First-principles data

We ran ωB97M-V/SMD//B3LYP-D4 with no outer waters on [NiCl₂(H₂O)₄] in aqueous solution (octahedrally coordinated, triplet spin state) and found that its WBI of the Ni-Cl bond is 0.27, its lowest Ni–OH2 Wiberg bond index is 0.14 and its WBI_max(Ni–OH₂) is 0.15.